Simulation summary

low quartz (silicon(IV) oxide), substitutional B on the Si site complexed with a Cu interstitial defect, charge +1, spin 1/2, about C1 symmetry, nucleus: O with 2 Si at 1.65 to 1.66 Å, 2.44 Å from the atom with the most spin / PBEsol on HSE06 geometries / ¹⁷O Fermi contact term: -23.9 MHz / b(¹⁷O) in A∥ = a + 2b: -9.33 MHz / ¹⁷O quadrupole coupling constant: -4.59 MHz / Voronoi spin population of the atom: 0.054 electrons
m-hafnium(IV) oxide, Mo interstitial defect, charge +1, spin 1/2, about C1 symmetry, nucleus: O with 4 Hf at 2.14 to 2.36 Å, 2.82 Å from the atom with the most spin / PBEsol on HSE06 geometries / ¹⁷O Fermi contact term: -24.2 MHz / b(¹⁷O) in A∥ = a + 2b: -6.47 MHz / ¹⁷O quadrupole coupling constant: 0.62 MHz / Voronoi spin population of the atom: 0.055 electrons